DFT results

## (101) surface of α-cristobalite SiO2 with a single-silanol density of 4.9 nm⁻², N atom (in a molecule with no bond to the surface; bonded to H and 2 C; accepting an H bond from O) of intact adsorbed HNMe2, θ = 0.61 nm⁻²
HSE06 ΔSCF on r2SCAN+rVV10 geometries results
remark: its lab check passed, but had no case like this
EB(N 1s) (adsorbate-free surface E_vac = 0, calibrated to one experimental line): 405.25 eV

## bare Mo(110), bis(cyclopentadienyl)dihydridomolybdenum adsorbed on a full inhibitor layer of acetylacetone (enol) (bound by Hacac → C5H7O2* + ½ H2; 3.3 per nm²), less one molecule per cell,, 1.54 nm² cell
r2SCAN+rVV10 results
shortest distance from the molecule's H to an inhibitor's O: 2.37 Å
elevation of the precursor's Mo above the highest non-hydrogen atom of the undisturbed layer: 2.7 Å
net QTAIM (Bader) charge of the adsorbed species: -0.02 e